Computed values

Formula & Space group & Functional & Result \\
\hline
trigonal IrSrSbO6 & P-31c & r2SCAN & ab-plane effective electron mass 14 m₀ \\
monoclinic CrLiP2S7 & C2 & r2SCAN+rVV10 & electron effective mass along the b axis 1.9 m₀; electron m* (∥ a) 41 m₀ \\